Simulation summary

MACE-MPA-0 (machine-learned potential) predicts that Cu3Ag3Sn2 in #99 (under biaxial strain of -3% in the (001) plane) has a strain energy per atom of 4.596 meV atom⁻¹ and a mean biaxial stress (tension positive) of -1.282 GPa. DFT (r2SCAN) gives an isolated sheet of WMo3O12 (in-plane uniaxial ε = +0.5%, ⊥ shortest lattice translation) a strain energy per atom of 0.172 meV atom⁻¹ and a uniaxial stress (tension positive) of 0.999 N/m. PET-OMat-S (machine-learned potential) gives famatinite (Cu3SbS4) (under biaxial strain of -1.5% in the (100) plane) a strain energy per atom of 2.028 meV atom⁻¹ and a mean biaxial stress (tension positive) of -1.085 GPa. MACE-MPA-0 (machine-learned potential) gives HfTaNi6 in #187 (under biaxial strain of +1% in the (11-20) plane) a strain energy per atom of 2.712 meV atom⁻¹ and a mean biaxial stress (tension positive) of 3.437 GPa. MACE-MPA-0 (machine-learned potential) gives an isolated sheet of CrAsS4 (under an in-plane biaxial strain of +1.5%) (remark: not the ground state) a strain energy per atom of 3.267 meV atom⁻¹ and a mean normal membrane stress (tension positive) of 0.978 N/m. rSCAN gives Ga2AsSb in #156 (under biaxial strain of +1% in the (0001) plane) (remark: doubtful: it includes the strain energy of another functional's geometry) a strain energy per atom of 8.352 meV atom⁻¹. PET-OMat-S (machine-learned potential) predicts that InGa2Al2P5 in #44 (-3.6% equibiaxial strain in (010), other strain components zero) has a strain energy per atom of 33.98 meV atom⁻¹ and a mean biaxial stress (tension positive) of -7.443 GPa. MEAM (force field) predicts that Si3C2 in Cm (+1.6% uniaxial strain along [010], other dimensions held) (remark: doubtful: it relaxed to a cell whose proportions differ from the given one's by over 8%) has a strain energy per atom of 5.279 meV atom⁻¹ and a longitudinal stress in uniaxial tension (+) or compression (−) of 8.419 GPa.